- intermetallic RhNiCu2Al4 [#38], V_Rh (q = 0) center, 32-atom cell, from the pure elements: DFT (LDA) (remark: doubtful: it includes the strain energy of another functional's geometry) formation energy 2.27 eV
- AgAuS [P21/m], neutral Au vacancy, 36-atom cell, from the pure elements: MS1 (remark: doubtful: it includes the strain energy of another functional's geometry) formation energy 0.65 eV